beta-Si3N4 (space group P63/m), Al on Si's site, with the pure elements as reservoirs / r²SCAN with HSE06 band edges (remark: not checked against measurements) / formation energy with Fermi level in mid gap -0.60 eV / most stable charge with Fermi level in mid gap -1 e
a Si dangling bond (backed by three N) near the interface of SiO2 on Si3N4 (model 2), 2.4 Å into the amorphous Si3N4 from interface 2 / TASK (remark: one site in one model; the glass itself may hold the carrier; the same calculation in HSE06 missed its lab check) / transition level above valence band of amorphous Si3N4 (+1/0) 0.61 eV
free-standing α-Al2O3(11-20) slab (corundum, R-3c) with 6 cation layers, orientation given for a 4.8 × 4.8 × 13.0 Å bulk cell, each surface carrying 2 adsorbed H2O per 36 Å² / r²SCAN+rVV10 (remark: not checked against measurements; sensitive to the arrangement of H; the k-mesh can miss a band edge) / electron affinity (from the bulk band edge, mean of both faces) -0.69 eV
SiFI* dissociation into SiI* and F* on the Si-terminated C49-TiSi2(021) surface (a < c < b) / rev-vdW-DF2 (remark: not checked against measurements) / reaction energy (each species adsorbed separately) -0.24 eV
reaction of CH3C(O)OOH with Si(OH)(PH2)(SiH3)2 in water to give CH3COOH and Si(OH)(PH2)(SiH3)(OSiH3), undissociated solutes at 1 mol L⁻¹ in pure water, no explicit solvent molecules / DLPNO-CCSD(T)/CBS//B3LYP-D4 plus ωB97M-V/SMD solvation (remark: checked against only a few measurements) / Gibbs energy of reaction at 25 °C -534.6 kJ/mol
amorphous Ga-Zn oxide (Ga:Zn = 1:2), Zn atom (bonded to 4 O; 3.27 Å from the defect) at an O vacancy holding one H (charge +1; as H on metal; the missing O was bonded to 2 Ga and 1 Zn; nearest metals Ga at 1.7 Å, Zn at 2.9 Å, Ga at 3.0 Å, Zn at 3.4 Å and Zn at 3.4 Å) / DFT-r2SCAN (remark: not checked against measurements; a learned potential made the glass; without the cell's charged background, about 0.2 eV higher per unit of positive charge; with the core hole its sign may differ) / initial-state Zn 1s binding-energy shift (relative to its element's mean in the defect-free film) 0.02 eV / initial-state Zn 1s binding-energy shift (relative to the same atom without the defect) -0.04 eV
monolayer GeSe (SnS type), with -1% biaxial strain applied, after relaxing an initially polar structure / DFT-PBEsol (remark: not checked against measurements) / valence band maximum relative to the vacuum above -4.136 eV / conduction band minimum relative to the vacuum above -3.444 eV
reaction Ta(N(CH3)2)5(g) + 3 Al(C2H5)3(g) → Al3Ta(s) + 5 CH3NCH2(g) + 9/2 C2H4(g) + 9/2 C2H6(g) + 5/2 H2(g) / rev-vdW-DF2 (remark: this method missed its lab check, putting depositions too far uphill) / electronic reaction energy 6.35 eV / reaction free energy with each gas at 1 bar (200 °C) -2.88 eV / reaction free energy with each gas at 1 bar (300 °C) -4.57 eV / reaction free energy with each gas at 1 bar (400 °C) -6.24 eV
aqueous species IrCl2(H2O)4⁺, octahedrally coordinated, singlet spin state / ωB97M-V/SMD//B3LYP-D4 with no outer waters / intrinsic atomic orbital charge on Ir 1.20 e / mean intrinsic atomic orbital charge per Cl ligand -0.58 e / mean intrinsic atomic orbital charge per water ligand 0.24 e / intrinsic atomic orbital charge on the most positive H 0.452 e
D022 Al3Hf(112) with one adsorbed N atom per cell, A = 116 Å² per surface cell / r²SCAN + Boltzmann transport (remark: this method missed its lab check on pure metals) / diffuseness 1 - p of electron scattering (share of drift momentum lost, 0 if specular) 0.900 / added resistivity times thickness per surface of a thick film (averaged over current directions) 23.85 μΩ cm nm / added resistivity times thickness per surface of a thick film (current along [11-1]) 30.17 μΩ cm nm / added resistivity times thickness per surface of a thick film (current along [1-10]) 17.57 μΩ cm nm / diffuse-scattering cross-section per defect 22.7 Å² / rise in resistivity times thickness over the clean surface's, scaled to one defect per nm² 6.01 μΩ cm nm
reaction Ir(CH2CHCHCH2)(Cp)* → Ir(Cp)* + CH2CHCHCH2* on Ir(211) / harmonic transition-state theory on optB88-vdW//rev-vdW-DF2 (remark: the same calculation in rev-vdW-DF2 missed its lab check on barriers) / log10 of the forward rate constant in s⁻¹ (200 °C) 11.8 / log10 of the forward rate constant in s⁻¹ (300 °C) 12.0 / log10 of the forward rate constant in s⁻¹ (400 °C) 12.2 / log10 of the backward rate constant in s⁻¹ (300 °C, per site at unit coverages) -4.9 / log10 of the reaction probability per collision from the gas (300 °C) 0.0
amorphous In-Zn oxide (In:Zn = 1:5), O atom (bonded to 4 Zn at 1.90 to 2.03 Å), defect-free, quenched sample 1 / LAK on r²SCAN geometries (remark: such values missed their lab check; a learned potential made the glass) / quadrupole coupling C_Q of ¹⁷O -1.07 MHz
interstitial O in amorphous In-Ga-Zn oxide (In:Ga:Zn = 1:1:2), at a site where it rests at charge 0 as a peroxide ion, with O bonded to Zn at 1.98 Å, In at 2.30 Å, In at 2.33 Å, and O bonded to Zn at 2.05 Å, Zn at 2.30 Å / DFT-r2SCAN (remark: a learned potential made the glass; not checked against measurements, and a related check on crystals missed; a single hole may be bound too weakly; one site in one model; the holes would rather be in the valence band) / transition level below conduction band (0/-1) 1.43 eV / transition level above valence band (0/-1) -0.11 eV
isolated Rh atom on a suspended pristine GaSe monolayer, at its adsorption site / r²SCAN+rVV10 (remark: this method missed its lab check) / distance from the sheet's mid-plane 3.00 Å
In-Ga-Zn oxide (amorphous, 2:1:2 metal atomic ratio), O atom (neighbours Ga at 1.96 Å (which has 4 O), Ga at 1.97 Å (5 O), In at 2.43 Å (6 O), In at 2.44 Å (7 O); 2.55 Å from the defect) at interstitial H (charge -1; as H on metal; nearest metals Ga at 1.7 Å, In at 1.9 Å, In at 3.0 Å, Ga at 3.0 Å and In at 3.2 Å) / r²SCAN ΔSCF (remark: not checked against measurements; a learned potential made the glass; usually not the lowest form at this charge; without the cell's charged background, about 0.2 eV higher per unit of positive charge) / core-level O 1s binding-energy shift (relative to its element's mean in the defect-free film) -0.73 eV
amorphous HfO2 with 6.7 OH/nm², reaction [C4H9N]H* + HfCp(NMe2)3 → [C4H9N]Hf(C5H5)(NMe2)2* + HNMe2 (HfCp(NMe2)3 = (cyclopentadienyl)tris(dimethylamido)hafnium) at a full inhibitor layer of butylamine (bound by BuNH2 + OH* → C4H10N* + H2O; 4.2 per nm²), at a gas pressure of 10 Pa, in a 1.19 nm² simulation cell / transition-state theory on ωB97M-V//r²SCAN+rVV10 (remark: not checked against measurements; a higher saddle may lie on the way; one patch of a glass that a learned potential made; with estimated vibrations) / Arrhenius activation energy of the reaction from the adsorbed state (250 °C) 2.85 eV / log10 of the rate constant of the reaction from the adsorbed state in s⁻¹ (250 °C) -19.3 / log10 of the reverse rate constant in s⁻¹ (250 °C) 6.1 / log10 of the reaction probability per collision (250 °C) -29.9